{"formula": "In₂BiYO₆", "sg": "Pmc2₁, orthorhombic", "xc": "r2SCAN+rVV10", "formation energy [eV per atom]": -2.3}
{"formula": "IrMg₂O₄", "sg": "C222₁, orthorhombic", "xc": "DFT (r2SCAN)", "formation energy [eV per atom]": -2.0}
{"formula": "Ag₃LiSe₂", "sg": "P3̄m1, trigonal", "xc": "r2SCAN+D4", "formation energy [eV per atom]": -0.4}
{"formula": "LaNi", "sg": "P63/mmc", "xc": "DFT (r2SCAN)", "formation energy [eV per atom]": -0.2, "lab value": "LaNi (Cmcm): formation enthalpy = -49.6 kJ/mol (298 K, high temperature calorimetry)"}
{"formula": "La5V2O12", "sg": "C2", "xc": "r2SCAN+U", "formation energy [eV per atom]": -3.4}
{"formula": "Si₂Sb₂Te", "sg": "P3m1, trigonal", "xc": "r2SCAN+rVV10", "formation energy [eV per atom]": 0.0}
{"formula": "Ta₂SnCaO₈", "sg": "C2/c, monoclinic", "case": "no spin", "xc": "r2SCAN+rVV10", "formation energy [eV per atom]": -2.9}
{"formula": "double perovskite NbScCa₂O₆", "xc": "DFT (r2SCAN)", "formation energy [eV per atom]": -3.4}